Computed values

When In2CuIrSn2 (R-3m, No. 166) is calculated with DFT-LDA, the density of states within about 0.2 eV of the Fermi level is 0.458 states/eV per atom. When the (100) surface of PtPdGeSi (Pmn21) (3.6 Å film) is calculated with DFT (PBE), the density of states within about 0.2 eV of the Fermi level is 0.577 states/eV per atom. When a (010) film of NbMo (about 9 Å thick ({110} on the underlying cubic axes), with Re for the outermost Mo) is calculated with DFT (PBEsol) (remark: doubtful), the density of states within about 0.2 eV of the Fermi level is 0.780 states/eV per atom. When β-SrSi2 (I41/amd) is calculated with r2SCAN+D4, the density of states within about 0.2 eV of the Fermi level is 0.284 states/eV per atom. When the (0001) hcp elemental lead surface (t_film = 8.8 Å) is calculated with DFT (PBE), the density of states within about 0.2 eV of the Fermi level is 0.937 states/eV per atom. We ran WC on a (100) film of SnP (about 12 Å thick) and found that its density of states within about 0.2 eV of the Fermi level is 0.326 states/eV per atom. When the (10-10) facet of elemental ruthenium (Ru) (t_film = 11.8 Å) is calculated with DFT-LDA, the density of states within about 0.2 eV of the Fermi level is 1.176 states/eV per atom. When Bi3Sb (Cm, No. 8) is calculated with DFT (PBEsol) (remark: doubtful), the density of states within about 0.2 eV of the Fermi level is 0.097 states/eV per atom. We ran optB88-vdW on the (100) surface of ZrCuInBi (P4/nmm) (6.3 Å film) and found that its density of states within about 0.2 eV of the Fermi level is 0.630 states/eV per atom. We ran DFT (PBE) on the (110) NaLiGaH2 surface (I4mm, No. 107) (t_film = 6.4 Å) and found that its density of states within about 0.2 eV of the Fermi level is 0.079 states/eV per atom. When the (010) ordered WGe0.5Si1.5 surface (Amm2, No. 38) (t_film = 9.1 Å) is calculated with rev-vdW-DF2 (remark: doubtful), the density of states within about 0.2 eV of the Fermi level is 0.489 states/eV per atom. When In (Im-3m) is calculated with DFT (r2SCAN), the density of states within about 0.2 eV of the Fermi level is 0.451 states/eV per atom and the mean Fermi velocity is 15.56 10⁵ m/s.